{"formula": "hydrogenated amorphous SiC with 42 atomic percent hydrogen (simulated as Si₄₀C₄₄H₆₀)", "case": "reaction Si-H + H2O → Si-OH + H2 of one molecule with one Si-H bond, for the bond with the lowest-energy transition state found", "xc": "PBE0-D3(BJ) on r²SCAN+rVV10 geometries", "remark": "barely checked against measurements; the glass is a bond-switching model; probably about 0.2 eV too low, to judge by coupled cluster on molecules", "barrier height from the molecule's lowest-energy configuration adjacent to the bond [eV]": 1.50}
{"formula": "HfZrO₄", "sg": "Pc", "case": "substitutional Al on the Zr site, polar orthorhombic, layer-by-layer Hf/Zr ordering on (001), defect charge -1", "xc": "r2SCAN meta-GGA", "remark": "such values missed their lab check", "initial-state ΔE_B(O 1s), defective minus perfect crystal, for a single atom 1.9 Å from the defect centre (lower signed value of 2 site types there) [eV]": -0.42, "O 1s BE shift vs. defect-free bulk in the initial-state approximation (single atom 1.9 Å from the defect centre, higher-valued of 2 environments at this distance) [eV]": -0.32, "O 1s E_B(defective) − E_B(pristine), initial state only, single atom, 3rd highest value of 3 kinds of site at 2.0 Å from the defect centre [eV]": -0.53, "initial-state O 1s core-level binding energy shift relative to the pristine crystal for an atom 2.0 Å from the defect center (2nd highest value among 3 inequivalent site types at that distance) [eV]": -0.43, "initial-state O 1s core-level binding-energy shift relative to the perfect crystal (single atom 2.0 Å from the defect center, highest value among 3 inequivalent sites at that distance) [eV]": -0.34, "O 1s XPS binding energy shift from the pristine host (initial-state approximation, one atom 2.1 Å away from the defect center) [eV]": -0.27}
{"formula": "dissociation of adsorbed CH₃C into adsorbed CH₂C and H on Rh(211)", "xc": "harmonic transition-state theory on RPBE//rev-vdW-DF2", "200 °C forward rate constant, log10(k/s⁻¹)": 5.1, "300 °C forward rate constant, log10(k/s⁻¹)": 6.4, "400 °C forward rate constant, log10(k/s⁻¹)": 7.3, "log10 of the site-normalized backward rate constant in s⁻¹ at unit coverages, 300 °C": 7.8}
{"formula": "C2H4 adsorbed on amorphous Al2O3 with 7.2 F per nm²", "case": "coverage 0.90 per nm², intact", "xc": "ωB97M-V//r²SCAN+rVV10", "remark": "not checked against measurements; one small patch, and a learned potential made the glass; the surface is metastable, as it has a lower form", "energy of adsorption, negative when adsorption is favorable [eV]": -0.77}